Simulation summary

- amorphous indium-zinc oxide (1:5 In:Zn), O atom (neighbours Zn at 1.94 Å (which has 4 O), Zn at 1.98 Å (4 O), Zn at 2.02 Å (5 O), In at 2.13 Å (5 O)), defect-free, quenched sample 2, 1 eV broadening, energy scale calibrated to ZnO's measured peak: r2SCAN with a full core hole (remark: not checked against measurements; a learned potential made the glass) O K-edge XAS peak cross-section (1st of 3 peaks) 0.97 Mb, O K-edge XAS peak cross-section (peak 2 of 3) 0.93 Mb, maximum cross-section of the 3rd of 3 peaks in the O K-edge absorption spectrum 0.46 Mb